First-principles data

With HSE06, we obtain for Cl on O's site next to Ga on Zr's site in monoclinic ZrO2 (P21/c) (charge -1, spin 1/2, on the O site with 3 Zr at a mean 2.09 Å, about C1 symmetry, nucleus: Cl with 1 Ga at 2.34 Å and 2 Zr at 2.51 to 2.54 Å, part of the defect, 2.51 Å from the atom with the most spin) (remark: this charge is never the stable one) an eQV_zz/h for ³⁵Cl of -16.9 MHz, a η$_{EFG}$ of 0.66, a net unpaired spin inside the atomic Voronoi polyhedron of 0.010 electrons, a local p-channel spin population (PAW-sphere projection) of -0.001 electrons and a d-orbital spin population in the atom's PAW sphere of 0.002 electrons.